DFT results

Within HSE06, CdSc2O4 [Fd-3m] (at 4 GPa) (remark: doubtful) is found to have a hole mass (harmonic mean over directions) of 0.931 m_e.
Ni₂Si₂TiZr [P4̄m2] was studied in r2SCAN, where its hole mass (harmonic mean over directions) equals 0.795 m_e, its shear modulus (Hill average) equals 95.27 GPa, its Young's modulus (Hill average) equals 239.0 GPa, its elastic constant C11 equals 294.5 GPa and its elastic constant C12 equals 93.68 GPa.
Within r²SCAN+rVV10+SOC, C₁₀H₉BrClNO₂ [P2₁] (remark: doubtful) is found to have a hole mass (harmonic mean over directions) of 3.865 m_e.
Within TASK, Ag₂Mg₂P₄Sr₃ [P3̄m1] is found to have a hole mass (harmonic mean over directions) of 0.195 m_e.
In2CaF4 [I4/mmm] was studied in LDA, where its hole mass (harmonic mean over directions) equals 0.828 m_e.
Within r2SCAN, Br₂O₄Pb₂SnTe [Amm2] (+2.4% biaxial strain in (100), no Poisson relaxation) is found to have a hole mass (harmonic mean over directions) of 1.422 m_e, an energy relative to the unstrained cell of 7.218 meV/atom and a mean in-plane stress, positive in tension of 2.204 GPa.
Within r2SCAN, Be2AlGaSi2As6 [P1] is found to have a hole mass (harmonic mean over directions) of 0.281 m_e.
Within GLLB-SC, CuCd2GaS4 [I-42m] (-1.5% uniaxial strain along [001]) is found to have a hole mass (harmonic mean over directions) of 0.814 m_e.